short-circuited Ir/o-Hf<sub>0.5</sub>Zr<sub>0.5</sub>O<sub>2</sub>/Ir heterostructure (polar Pca2_1 phase, all layers (111)-oriented), 6 cation planes thick, ordered alloy, fcc Ir strained to fit the film, abrupt single-domain model, polarization counted from cubic fluorite, polarized from bottom to top, with one O vacancy just under cation plane 6 from the bottom (by its place in the cubic fluorite), on a site that is threefold in the bulk, one per 45 Å², neutral cell / PBEsol on r²SCAN+rVV10 geometries (remark: not checked against measurements; the vacancy moved to another sort of site, and these values are for that one) / ΔE<sub>vac</sub> (ref. O<sub>2</sub>, 0 K, uncorrected): 3.14 eV
capacitor at V = 0 (film: wurtzite Al<sub>0.67</sub>Sc<sub>0.33</sub>N (0001), both electrodes: TiN (111) with Ti termination), 8 cation planes thick, ordered alloy with zigzag chains of the rarer cation, rock-salt TiN strained to fit the film, abrupt single-domain model, polarized from bottom to top, with one N vacancy in the layer of cation plane 5 from the bottom, one per 55 Å², neutral cell / RPBE on r²SCAN+rVV10 geometries (remark: not checked against measurements; the electrode is strained by up to 5.6%) / ΔE<sub>vac</sub> (ref. N<sub>2</sub>, 0 K, uncorrected): 3.84 eV
a shorted capacitor of polar (Pca21) HfO2 (111) between Ru(0001) electrodes, 6 cation planes thick, hcp Ru strained to fit the film, abrupt single-domain model, polarization counted from cubic fluorite, polarized from bottom to top, with one O vacancy just above cation plane 5 from the bottom (by its place in the cubic fluorite), on a site that is fourfold in the bulk, one per 45 Å², neutral cell / PBEsol with a finer k-mesh on r²SCAN+rVV10 geometries (remark: not checked against measurements; includes a slide or shear of the stack) / ΔE<sub>vac</sub> (ref. O<sub>2</sub>, 0 K, uncorrected): 5.81 eV
wurtzite Al<sub>0.67</sub>Sc<sub>0.33</sub>N(0001) capacitor with short-circuited Ir(111) electrodes, 8 cation planes thick, ordered alloy with zigzag chains of the rarer cation, fcc Ir strained to fit the film, abrupt single-domain model, polarized from bottom to top, with one N vacancy in the outermost layer at the bottom interface, one per 55 Å², neutral cell / LDA on r²SCAN+rVV10 geometries (remark: not checked against measurements) / ΔE<sub>vac</sub> (ref. N<sub>2</sub>, 0 K, uncorrected): 1.91 eV
wurtzite Al<sub>0.67</sub>Sc<sub>0.33</sub>N(0001) capacitor with short-circuited Al(111) electrodes, 8 cation planes thick, ordered alloy with zigzag chains of the rarer cation, fcc Al strained to fit the film, abrupt single-domain model, polarized from bottom to top, with one N vacancy in the outermost layer at the bottom interface, one per 55 Å², neutral cell / PBEsol with a finer k-mesh on r²SCAN+rVV10 geometries (remark: not checked against measurements; an electrode reconstructed) / ΔE<sub>vac</sub> (ref. N<sub>2</sub>, 0 K, uncorrected): 3.21 eV